compound & space group & functional & result \\
\hline
orthorhombic CaCuAl$_3$ & Pnma & DFT (r2SCAN) & magnitude of the Cu quadrupole coupling constant 4.71 MHz; highest nuclear quadrupole resonance frequency of copper 2.49 MHz \\
monoclinic RbKMoS$_4$ & P2$_1$/m & r²SCAN+rVV10 & magnitude of the K quadrupole coupling constant 1.87 MHz; highest nuclear quadrupole resonance frequency of potassium 1.07 MHz; zz component of the Mo electric-field-gradient tensor in its principal axis system 1.30 ×10²¹ V/m²; Mo quadrupolar asymmetry parameter η$_Q$ 0.99; magnitude of the Mo quadrupole coupling constant 0.690 MHz; highest nuclear quadrupole resonance frequency of molybdenum 0.183 MHz \\
monoclinic Zr$_2$Ru$_3$Ga$_2$ & C2/m & DFT (r2SCAN) & magnitude of the Ga quadrupole coupling constant 35.6 MHz; highest nuclear quadrupole resonance frequency of gallium 17.8 MHz \\
tetragonal BaCaS$_2$ & P4/nmm & r²SCAN+rVV10 & magnitude of the Ca quadrupole coupling constant 2.64 MHz; highest nuclear quadrupole resonance frequency of calcium 0.567 MHz \\
orthorhombic BiInO$_3$ & Pnma & DFT (r2SCAN) & magnitude of the In quadrupole coupling constant 51.2 MHz; highest nuclear quadrupole resonance frequency of indium 8.08 MHz \\
orthorhombic BaNiAl$_4$ & Pmma & DFT (r2SCAN) & magnitude of the Ni quadrupole coupling constant 5.20 MHz; highest nuclear quadrupole resonance frequency of nickel 2.73 MHz \\
orthorhombic Sr$_4$SbNTe & Cmcm & r²SCAN+rVV10 & magnitude of the N quadrupole coupling constant 1.05 MHz; highest nuclear quadrupole resonance frequency of nitrogen 0.802 MHz; zz component of the Te electric-field-gradient tensor in its principal axis system -5.52 ×10²¹ V/m²; Te quadrupolar asymmetry parameter η$_Q$ 0.15 \\
orthorhombic SrCuScTe$_2$Se & Cmcm & r²SCAN+rVV10 & magnitude of the Cu quadrupole coupling constant 3.06 MHz; highest nuclear quadrupole resonance frequency of copper 1.53 MHz; zz component of the Sc electric-field-gradient tensor in its principal axis system -0.58 ×10²¹ V/m²; Sc quadrupolar asymmetry parameter η$_Q$ 0.78; magnitude of the Sc quadrupole coupling constant 3.09 MHz; highest nuclear quadrupole resonance frequency of scandium 0.619 MHz \\